In-Ga-Zn oxide (amorphous, 1:1:2 metal atomic ratio), O atom (bonded to 2 In and 2 Zn; 2.90 Å from the defect) at an O vacancy (charge 0; the missing O was bonded to 1 In, 1 Ga and 2 Zn; nearest metals Ga at 1.7 Å, Zn at 1.7 Å, In at 1.8 Å, Zn at 2.3 Å and In at 3.4 Å) by LAK on r²SCAN geometries (remark: such values missed their lab check; a learned potential made the glass) => ¹⁷O quadrupole coupling C_Q (eQV_zz/h) -2.16 MHz
am-In<sub>2</sub>O<sub>3</sub>, O atom (bonded to 3 In; 3.03 Å from the defect) at interstitial H (charge -1; as H on metal; nearest metals In at 1.9 Å, In at 2.0 Å, In at 2.9 Å, In at 3.0 Å and In at 3.2 Å) by LAK on r²SCAN geometries (remark: such values missed their lab check; a learned potential made the glass; usually not the lowest form at this charge) => ¹⁷O quadrupole coupling C_Q (eQV_zz/h) 5.54 MHz
InGaZnO<sub>4</sub> (amorphous, quench rate = 3 K/ps), O atom (neighbours Ga at 1.81 Å (which has 4 O), Zn at 1.94 Å (5 O), Zn at 1.99 Å (3 O); 2.85 Å from the defect) at an O vacancy (charge 0; the missing O was bonded to 1 In, 1 Ga and 1 Zn; nearest metals In at 1.7 Å, Zn at 2.0 Å, Ga at 2.1 Å, Zn at 2.8 Å and Ga at 3.1 Å) by HSE06 on r²SCAN geometries (remark: such values missed their lab check; a learned potential made the glass; it may ionize in a larger cell) => ¹⁷O quadrupole coupling C_Q (eQV_zz/h) 4.82 MHz, electric-field-gradient (EFG) asymmetry η 0.60
amorphous In-Zn mixed oxide with a molar In-to-Zn ratio of 1:1, O atom (of a hydroxyl; neighbours Zn at 1.99 Å (which has 4 O), In at 2.20 Å (6 O), In at 2.27 Å (6 O); H at 1.023 Å; 1.02 Å from the defect) at interstitial H (charge -1; as a hydroxyl; nearest metals Zn at 2.0 Å, In at 2.4 Å, In at 2.7 Å, In at 2.7 Å and In at 3.0 Å) by HSE06 on r²SCAN geometries (remark: such values missed their lab check; a learned potential made the glass; metals trap two of the electrons, and in HSE06 such forms are almost never as stable as charge +1; the sign means little, as η is near 1) => ¹⁷O quadrupole coupling C_Q (eQV_zz/h) 3.36 MHz, electric-field-gradient (EFG) asymmetry η 0.86